Simulation summary

CaLa2Al2 in Cmmm
functional: r2SCAN meta-GGA
nearest-neighbour spacing d(Al–Al): 2.64 Å
minimum lanthanum–aluminum bond distance d_min: 3.30 Å
minimum calcium–aluminum bond distance d_min: 3.31 Å